1. KScTi2O6 [P4/mmm, #123]: DFT (PBEsol) hole eff. mass (directional harmonic avg.) 1.379 m0
2. ZrSiC2 [P3m1, #156], +3% [1-100] uniaxial strain, lateral dimensions fixed: DFT (r2SCAN) calculated bandgap 1.05 eV
3. WSe2, 2D sheet, in-plane εxx = εyy = +1%: HSE03 CBM depth below vacuum 3.76 eV
4. Na2CoRe2O8 [P-1, #2]: PBE+U ΔEf -1.91 eV per atom